Q: What does r²SCAN+rVV10 give for the (11-20) surface of wurtzite (P63mc) GaN (μ_H2O − E_H2O(gas) = -1.0 eV at 0 K, lowest-energy termination among those considered) (remark: not checked against measurements)?
A: The water coverage is 10.5 H2O per nm².